According to LDA, Pb3AsPO8 (#160) (under an applied pressure of 8 GPa) has a lattice constant a of 5.341 Å, a lattice constant c of 19.75 Å, a density of 8.736 g/cm³, a mean distance to the nearest neighbour of 1.796 Å, a shortest distance from O to its first shell of neighbours of 1.534 Å and a longest distance from O to its first shell of neighbours of 1.690 Å.
At the PBE level, Pd3Ge (Pm-3m) shows a lattice constant a of 3.932 Å, a density of 10.71 g/cm³ and a mean distance to the nearest neighbour of 2.780 Å.
Measurements on unstrained NbSi2 (C40, P6222) find a density of 5.66 g/cm³. Measurements on unstrained NbSi2 (CrSi2 type (C40), P6222) find a = 4.785, c = 6.576 Å (X-ray diffraction). At the r²SCAN level, C40 NbSi2 (#181) (ε_biax = -1.2% in the (0001) plane) shows a lattice constant a of 4.736 Å, a lattice constant c of 6.601 Å, a density of 5.792 g/cm³, a mean distance to the nearest neighbour of 2.574 Å, a shortest distance from Si to its first shell of neighbours of 2.558 Å and a longest distance from Si to its first shell of neighbours of 3.313 Å.
Experiment gives unstrained TiFeO3 (ilmenite, R-3) a = 5.082, c = 14.027 Å and a density of 4.5 g/cm³. At the PBEsol level, ilmenite TiFeO3 (#148) (uniaxial strain ∥ [0001]: +1%) shows a lattice constant a of 5.011 Å, a lattice constant c of 14.01 Å, a density of 4.963 g/cm³, a mean distance to the nearest neighbour of 1.922 Å, a shortest distance from O to its first shell of neighbours of 1.895 Å and a longest distance from O to its first shell of neighbours of 2.126 Å.